{"compound": "NdMgAg2", "space_group": "R-3m", "method": "r²SCAN", "energy above the convex hull of competing phases [meV per atom]": -8, "N(EF) [per eV per atom]": 0.81}
{"compound": "Ag₃F₈", "space_group": "P1̄", "method": "r²SCAN", "remark": "the magnetic order is undecided", "maximum on-site magnetic moment [μB]": 0.54, "magnetization [T]": 0.07, "energy gain of the FM state over the most stable alternative spin configuration [meV per magnetic atom]": 0.0}
{"compound": "ScAl₄CON₃", "space_group": "R3m", "method": "r²SCAN", "formation energy from the elements [eV per atom]": -1.74}
{"compound": "Hf₅WOs₄", "space_group": "P4/mmm", "method": "GGA-PBE", "calculated Eg [eV]": 0.00}
{"compound": "NdMnNi₃B", "space_group": "P6/mmm", "method": "r²SCAN", "remark": "4f moments left out; the magnetic order is undecided", "maximum on-site magnetic moment [μB]": 3.67, "magnetization [T]": 0.62, "abs((N_↑ − N_↓)/(N_↑ + N_↓)) at EF [%]": 12, "energy gain of the FM state over the most stable alternative spin configuration [meV per magnetic atom]": 1}
{"compound": "Mn₂SiO₆", "space_group": "P4₂/mnm", "method": "HSE06", "calculated Eg^dir [eV]": 2.13}
{"compound": "Ba₁₂Cr₁₀B₂O₃₁", "space_group": "C2", "method": "r2SCAN+U", "calculated Eg^dir [eV]": 1.49}
{"compound": "TaBr₅", "space_group": "C2/m", "measured": "TaBr5 (orthorhombic, Pbam): formation enthalpy = -598.3 kJ/mol, or -1.033 eV/atom (298 K)", "method": "r2SCAN+rVV10", "formation energy from the elements [eV per atom]": -1.04}
{"compound": "CsK2As", "space_group": "Fm-3m", "method": "r2SCAN+rVV10", "density ρ [g cm⁻³]": 3.47, "cohesive energy of the solid [eV per atom]": 1.90}
{"compound": "Na₃(HSO₄)(SO₄)·H₂O", "space_group": "P1", "method": "r²SCAN", "formation energy from the elements [eV per atom]": -1.63}
{"compound": "PaPbSb", "space_group": "P4/nmm", "method": "r2SCAN+rVV10", "formation energy from the elements [eV per atom]": -0.41}
{"compound": "Cs₂OsO₅", "space_group": "P6₃/mmc", "system": "without spin polarization", "method": "GGA-PBE", "average volume per atom [A^3/atom]": 23.4}
{"compound": "La₂MnGeO₆", "space_group": "Pn3̄", "method": "r2SCAN+U", "density ρ [g cm⁻³]": 6.77, "energy above the convex hull of competing phases [meV per atom]": 38}
{"compound": "RbCoCrF₆", "space_group": "C2/m", "method": "r2SCAN+U", "formation energy from the elements [eV per atom]": -2.86}
{"compound": "Li₃V₂O₅", "space_group": "C2/m", "method": "r2SCAN+U", "average volume per atom [A^3/atom]": 8.7}
{"compound": "VW₃S₆Cl₂", "space_group": "P3m1", "method": "r2SCAN+rVV10", "formation energy from the elements [eV per atom]": -1.09}